Within HSE06 on r2SCAN geometries, ZnTe (F-43m) with P on 6.25% of the Te sites (1.1×10²¹ cm⁻³) (periodic array of neutral dopants, at the undoped r2SCAN+rVV10 lattice, no spin-orbit coupling) (remark: not checked against measurements) is found to have a position of the L conduction-band minimum relative to E_c before doping of 0.398 eV and a L-valley energy relative to the conduction band edge (doped minus undoped) of 0.042 eV. AlSb (F-43m) with Ge on 3.12% of the Sb sites (5.4×10²⁰ cm⁻³) (periodic array of neutral dopants, at the undoped r2SCAN+rVV10 lattice, no spin-orbit coupling) was studied in LAK on r2SCAN geometries (remark: not checked against measurements), where its position of the L conduction-band minimum relative to E_c before doping equals 0.216 eV, its L-valley energy relative to the conduction band edge (doped minus undoped) equals -0.009 eV, its Γ-valley energy relative to the conduction band minimum in the undoped host equals 0.705 eV and its change from undoped to doped in the band-edge-referenced energy of the conduction valley at k = 0 equals -0.028 eV. GaSb (space group F-43m) doped with O to 1.1×10²¹ cm⁻³ (6.25% substitution of Sb) (neutral dopant superlattice, lattice fixed at the undoped r2SCAN+rVV10 value, 3m site, without SOC) was studied in r2SCAN meta-GGA (remark: not checked against measurements; another form is close in energy, and other methods may prefer it; its carriers are neither clearly free nor bound), where its position of the L conduction-band minimum relative to E_c before doping equals 0.195 eV and its energy separation of the Δ valley at 0.81 ΓX from the conduction band edge in the undoped material equals 0.559 eV. AlSb (F-43m) with O on 3.12% of the Sb sites (5.4×10²⁰ cm⁻³) (periodic array of neutral dopants, at the undoped r2SCAN+rVV10 lattice, site symmetry 3m, no spin-orbit coupling) was studied in HSE06 on r2SCAN geometries (remark: not checked against measurements), where its position of the L conduction-band minimum relative to E_c before doping equals 0.191 eV, its L-valley energy relative to the conduction band edge (doped minus undoped) equals 0.060 eV and its Γ-valley energy relative to the conduction band minimum in the undoped host equals 0.527 eV. GaP:Te (F-43m, N_Te = 7.7×10²⁰ cm⁻³, 3.12% of P sites) (periodic charge-neutral doping, pristine r2SCAN lattice constants, SOC not included) was studied in LAK on r2SCAN geometries (remark: not checked against measurements), where its position of the L conduction-band minimum relative to E_c before doping equals 0.230 eV, its L-valley energy relative to the conduction band edge (doped minus undoped) equals 0.028 eV, its Γ-valley energy relative to the conduction band minimum in the undoped host equals 0.665 eV and its change from undoped to doped in the band-edge-referenced energy of the conduction valley at k = 0 equals 0.093 eV. SiGe (space group F-43m) doped with Zn to 1.5×10²¹ cm⁻³ (6.25% substitution of Si) (atomically ordered alloy, neutral dopants on a regular lattice, r2SCAN cell of the dopant-free crystal, SOC off) was studied in LAK on r2SCAN geometries (remark: not checked against measurements), where its position of the L conduction-band minimum relative to E_c before doping equals 0.451 eV and its L-valley energy relative to the conduction band edge (doped minus undoped) equals 0.042 eV. Within r2SCAN meta-GGA, AlSb (space group F-43m) doped with Mg to 1.1×10²¹ cm⁻³ (6.25% substitution of Al) (ordered doping with neutral centers, lattice parameters constrained to undoped r2SCAN+rVV10 values, excluding spin-orbit coupling) (remark: not checked against measurements) is found to have a position of the L conduction-band minimum relative to E_c before doping of 0.229 eV, a L-valley energy relative to the conduction band edge (doped minus undoped) of 0.059 eV, a Γ-valley energy relative to the conduction band minimum in the undoped host of 0.626 eV and a change from undoped to doped in the band-edge-referenced energy of the conduction valley at k = 0 of 0.066 eV. AlSb:C (F-43m, N_C = 5.4×10²⁰ cm⁻³, 3.12% of Sb sites) (ordered doping with neutral centers, lattice parameters constrained to undoped r2SCAN+rVV10 values, excluding spin-orbit coupling) was studied in r2SCAN meta-GGA (remark: not checked against measurements), where its position of the L conduction-band minimum relative to E_c before doping equals 0.229 eV, its L-valley energy relative to the conduction band edge (doped minus undoped) equals -0.033 eV, its Γ-valley energy relative to the conduction band minimum in the undoped host equals 0.626 eV and its change from undoped to doped in the band-edge-referenced energy of the conduction valley at k = 0 equals -0.020 eV. SiGe (F-43m) with O on 6.25% of the Si sites (1.5×10²¹ cm⁻³) (ordered alloy, periodic array of neutral dopants, at the undoped r2SCAN lattice, site symmetry mm2, no spin-orbit coupling) was studied in HSE06 on r2SCAN geometries (remark: not checked against measurements; the host is distorted throughout the cell; another form is close in energy, and other methods may prefer it), where its position of the L conduction-band minimum relative to E_c before doping equals 0.426 eV.